Simulation summary

Mg₃Zn₄Te₇ (R3m) by PBEsol => hole mass (harmonic mean over directions) 0.282 m_e, shear modulus (Hill average) 16.61 GPa, Young's modulus (Hill average) 44.17 GPa, elastic constant C11 69.58 GPa, elastic constant C12 30.42 GPa
TiSi2C3 (P3m1) by PBEsol => hole mass (harmonic mean over directions) 0.748 m_e, shear modulus (Hill average) 80.87 GPa, Young's modulus (Hill average) 213.7 GPa, elastic constant C11 389.7 GPa, elastic constant C12 113.4 GPa
MgPb₃Sn₂Te₆ (P3m1) by PBEsol => hole mass (harmonic mean over directions) 0.092 m_e, shear modulus (Hill average) 25.94 GPa, Young's modulus (Hill average) 65.59 GPa, elastic constant C11 78.30 GPa, elastic constant C12 25.01 GPa
Au₃NbTe₄ (P4̄3m) by r2SCAN => hole mass (harmonic mean over directions) 0.305 m_e
ordered Sn₀.₂₅Ge₀.₇₅Se (Cm) by rVV10 => hole mass (harmonic mean over directions) 0.678 m_e, shear modulus (Hill average) 5.88 GPa, Young's modulus (Hill average) 15.88 GPa, highest zone-centre vibration of the computed cell 226.0 cm⁻¹, energy of mixing from GeSe and SnSe in the I4/m structure 3.697 meV/atom, Poisson's ratio (Hill average) 0.351
BeZnSi₂P₄ (I4̄) by PBEsol => hole mass (harmonic mean over directions) 0.293 m_e, shear modulus (Hill average) 62.11 GPa, Young's modulus (Hill average) 153.1 GPa, elastic constant C11 153.9 GPa, elastic constant C12 63.68 GPa, elastic constant C13 66.60 GPa
Ac₄N₂O₃ (C2/m) by r2SCAN => hole mass (harmonic mean over directions) 2.414 m_e, shear modulus (Hill average) 30.76 GPa, Young's modulus (Hill average) 81.66 GPa, Poisson's ratio (Hill average) 0.327, longitudinal speed of sound in a polycrystal 3.789 km/s
BeHg₃S₂Se₂ (Fmm2) by r²SCAN+D3(BJ) => hole mass (harmonic mean over directions) 0.147 m_e, energy of mixing from Be2SSe and Hg2SSe in the P-4m2 structure 18.65 meV/atom
Cs₂TeF₄Cl₂ (I4/mmm) by AM05 => hole mass (harmonic mean over directions) 2.982 m_e
Ca₄TeO₃ (Pm3̄m) by PBEsol => hole mass (harmonic mean over directions) 0.447 m_e, shear modulus (Hill average) 47.29 GPa, Young's modulus (Hill average) 115.1 GPa, highest zone-centre vibration of the computed cell 417.8 cm⁻¹, Poisson's ratio (Hill average) 0.217, longitudinal speed of sound in a polycrystal 6.011 km/s
Zn6HgS6Se (R3m) by r2SCAN => hole mass (harmonic mean over directions) 0.543 m_e
SrBiF₅ (C2/c) by PBEsol => hole mass (harmonic mean over directions) 2.187 m_e